Q: What does r²SCAN with HSE06 band edges give for interstitial O in AgZnPO4 [P21] (in equilibrium with the phases into which the crystal would decompose)?
A: The E_form (EF at midgap) is 2.49 eV.

Task: estimate the r²SCAN with HSE06 band edges result for Bi_Ba in rhombohedral double perovskite Ba2BiSbO6 (in the growth limit that most favours this defect) (remark: further charges may be stable).
Answer: E_form (EF at midgap) 1.01 eV

Task: estimate the r²SCAN with HSE06 band edges result for Ta_La in LaTa3O9 [C2/m] (in the growth limit that most favours this defect) (remark: further charges may be stable).
Answer: E_form (EF at midgap) -0.58 eV

Task: estimate the r²SCAN with HSE06 band edges result for Al_Hf in ordered Hf0.5Ti0.5O2 [P-1] (in the growth limit that most favours this defect).
Answer: E_form (EF at midgap) 0.99 eV